Calculations on Mn4NiSi5 (P2_12_12_1, No. 19) with r2SCAN yield a volume of 12 Å3/atom.
With r²SCAN+U+rVV10, we obtain for V(AsO4)F (P2_12_12_1, No. 19) a volume of 13 Å3/atom.
Calculations on TiVPd2Si2 (P2_1/m, No. 11) with r2SCAN yield an E_f of -0.7 eV atom⁻¹.
Calculations on ScAl2N3 (P6_3mc, No. 186) with r2SCAN yield a volume of 11 Å3/atom.
Calculations on NaInO2 (R-3m, No. 166) with G0W0 from HSE06 yield a min. Eg^dir (G0W0, HSE06 start) of 4.76 eV and a minimum direct gap minus fundamental gap (G0W0 on HSE06) of 0.08 eV. Measurements on NaInO2 (R-3m) find a band gap of 3.9 eV (powder).
Calculations on ordered Hg0.5Zn0.5As2 (C2, No. 5) with HSE06 yield a theoretical minimum direct band gap of 1.47 eV.
Calculations on NbCrMnAl5 (I4mm, No. 107) with r2SCAN yield a crystallographic density Dx of 4.72 g/cc, a decomposition energy ΔEd (compound minus competing phases) of 68 meV/atom, an atomization energy per atom of 4.20 eV atom⁻¹ and a D(EF) of 0.26 per eV per atom.
With r2SCAN, we obtain for ScHf2N (Immm, No. 71) a crystallographic density Dx of 9.84 g/cc, a decomposition energy ΔEd (compound minus competing phases) of 127 meV/atom, an atomization energy per atom of 6.36 eV atom⁻¹ and a D(EF) of 0.64 per eV per atom.
With r2SCAN, we obtain for Y2Si5 (P-62m, No. 189) a magnetic moment of 0.0 Bohr magnetons per atom.
Calculations on HgAs4 (P2_1/c, No. 14) with r²SCAN+rVV10 yield a magnetic moment of 0.0 Bohr magnetons per atom.
Calculations on BaMgMoO5 (P-1, No. 2) with r2SCAN yield an E_f of -2.7 eV atom⁻¹.
With r²SCAN+rVV10, we obtain for MnWSiS6 (P2_1/m, No. 11) a theoretical minimum direct band gap of 0.19 eV.
Calculations on BiAuO(SO4) (P2_1/c, No. 14) with r²SCAN+rVV10 yield an E_f of -1.2 eV atom⁻¹.
With HSE06, we obtain for KMnSb (P4/nmm, No. 129) a theoretical band-gap energy of 1.8 eV.
With r²SCAN+rVV10, we obtain for the (001) surface of Tc2SBr2Cl4 (C2/m) an E_surf of 0.1 J/m2.
With PBEsol, we obtain for Fe5Pt3 (Cmmm, No. 65) an E_f of -0.1 eV atom⁻¹.
With r²SCAN+rVV10, we obtain for WBi (P-4m2) a crystallographic density Dx of 13.36 g/cc, a decomposition energy ΔEd (compound minus competing phases) of 56 meV/atom, an atomization energy per atom of 5.42 eV atom⁻¹ and a D(EF) of 0.44 per eV per atom.
Calculations on Rb2TlInO4 (I-4, No. 82) with r2SCAN yield a crystallographic density Dx of 5.86 g/cc, a decomposition energy ΔEd (compound minus competing phases) of 50 meV/atom and an atomization energy per atom of 3.55 eV atom⁻¹.
Calculations on CuGe12Si16P3 (P1, No. 1) with r2SCAN yield a magnetic moment of 0.0 Bohr magnetons per atom.
With r2SCAN, we obtain for MoIrAl3 (Cmcm) an E_f of -0.5 eV atom⁻¹.
With r2SCAN, we obtain for YMnScS4 (Imma, No. 74) an E_f of -2.0 eV atom⁻¹.
Calculations on Sr3C3I2 (Cmcm, No. 63) with r²SCAN+rVV10 yield a crystallographic density Dx of 4.49 g/cc, a decomposition energy ΔEd (compound minus competing phases) of 48 meV/atom and an atomization energy per atom of 4.81 eV atom⁻¹.
Calculations on NiSc2O4 (P4_122, No. 91) with r²SCAN+U yield a largest atom-resolved magnetic moment of 1.70 μ_B, a μ_0M_s of 0.00 T and a ferromagnetic stabilization energy relative to the lowest competing magnetic order of -1 meV per magnetic atom.
Calculations on Ti4Co6Rh2In3Ge (R-3m, No. 166) with r2SCAN (remark: the magnetic order is undecided) yield a largest atom-resolved magnetic moment of 1.49 μ_B, a μ_0M_s of 0.00 T, a Fermi-level spin polarization magnitude of 0.00 % and a ferromagnetic stabilization energy relative to the lowest competing magnetic order of -19 meV per magnetic atom.
With r²SCAN+U, we obtain for LiV5O7F (R3m, No. 160) a theoretical band-gap energy of 0.8 eV.
With r2SCAN, we obtain for Mn13Pd7Ga (C2, No. 5) a volume of 15 Å3/atom.
Calculations on Ti6FeC7 (R-3, No. 148) with r2SCAN yield a crystallographic density Dx of 5.13 g/cc, a decomposition energy ΔEd (compound minus competing phases) of 136 meV/atom, an atomization energy per atom of 6.85 eV atom⁻¹ and a D(EF) of 0.22 per eV per atom.
Calculations on Ti3SiO8 (P2_1/c, No. 14) with r²SCAN+U yield an E_f of -3.2 eV atom⁻¹.
Calculations on Zn3MnVN4 (Cmc2_1, No. 36) with r2SCAN yield a volume of 12 Å3/atom.
With r2SCAN, we obtain for Nb2CS (P-3m1, No. 164) (treated as non-magnetic) a volume of 16 Å3/atom.
Calculations on AuGaZrO4 (C2/m) with r2SCAN yield an E_f of -2.3 eV atom⁻¹.
With r²SCAN+rVV10, we obtain for Hf2WO7 (P1, No. 1) a crystallographic density Dx of 9.13 g/cc, a decomposition energy ΔEd (compound minus competing phases) of 29 meV/atom and an atomization energy per atom of 7.39 eV atom⁻¹.